Computed values

HgTlInSnBr4 (Cm) by HSEsol => calculated band gap Eg 1.5 eV
indium aluminum nitride In2Al3N5 (R-3m), under uniaxial strain of +1% in the [11-20] direction by r²SCAN => calculated band gap Eg 2.8 eV
Ir-Sn compound IrSn2 (I4/mcm), with the lattice vectors of CoSn2 by GGA-PBEsol => calculated band gap Eg 0.0 eV; vs lab value: unstrained IrSn2 (Fm-3m): band gap 0 eV (a metal, no gap)
RbPSe3 (Immm) by HSE => calculated band gap Eg 1.6 eV
YInSbAsO8 (I-4m2) by AM05 => calculated band gap Eg 1.5 eV
Cu-Ga-Al compound CuGaAl (P4/nmm) by r²SCAN => calculated band gap Eg 0.0 eV
Sr2Au3Ge (R-3m), -1.5% biaxial strain in the (0001) plane by HSE => calculated band gap Eg 0.0 eV
Ba2CaZnC4O12 (Pm) by r²SCAN => calculated band gap Eg 4.4 eV
Nb-Ru-Ir-Co compound NbRuIrCo (Pmmm), at 1.5 GPa by HSE => calculated band gap Eg 0.0 eV
cadmium yttrium selenide CdY4Se7 (Cm), with the lattice vectors of MgY4Se7 by HSE => calculated band gap Eg 1.5 eV
TiPt2S2Se4 (P3m1) by HSE06+D3(BJ) => calculated band gap Eg 0.0 eV
Ti-Ni-Pd compound Ti4NiPd (P4/mmm) by BEEF-vdW => calculated band gap Eg 0.0 eV
Ba-Sr-Mg-In compound BaSrMgIn (F-43m) by optB86b-vdW => calculated band gap Eg 0.0 eV
LaHgPO (P4/nmm) by LDA => calculated band gap Eg 0.2 eV
super-Cmcm InSb, under uniaxial strain of -1.2% in the [100] direction by HSE => calculated band gap Eg 0.0 eV; vs lab value: unstrained InSb (ZnS type, F-43m): band gap 0.17 eV (298 K)
Nb2Ge (P-62m) by HSE => calculated band gap Eg 0.0 eV; vs lab value: Nb2Ge (phase not stated): band gap 0 eV (a metal, no gap)
Ba-Pt-Cu compound Ba2PtCu (R3m) by optPBE-vdW => calculated band gap Eg 0.0 eV
yttrium sodium silver sulfide Y2NaAgS4 (Pm) by HSE => calculated band gap Eg 3.2 eV
Ca-Rh-Zn compound CaRhZn2 (R3m), with the lattice vectors of CaAgZn2 by HSE => calculated band gap Eg 0.0 eV
Hf2GeAs3 (P-4m2) by HSE => calculated band gap Eg 0.0 eV
HfNbCS (P-6m2) by HISS => calculated band gap Eg 0.0 eV
Ba-Ca-Zn compound BaCa2Zn2 (Cmmm) by HISS => calculated band gap Eg 0.0 eV
zirconium niobium carbide ZrNb3C4 (Cmmm) by BLYP => calculated band gap Eg 0.0 eV
La-Y-Pd-Cu compound LaYPdCu (Amm2) by optB88-vdW => calculated band gap Eg 0.0 eV